When an O vacancy with added 2 H near the interface of amorphous Al2O3 on amorphous SiO2 (1.2 Å into the amorphous Al2O3 from interface 1) is calculated with HSE06 hybrid DFT (remark: one site in one model; a metastable level; the defect moves or rebonds away from this site; this method missed its lab check), the thermodynamic transition level ε(+2/+1) relative to the valence band maximum of amorphous Al2O3 is 4.87 eV.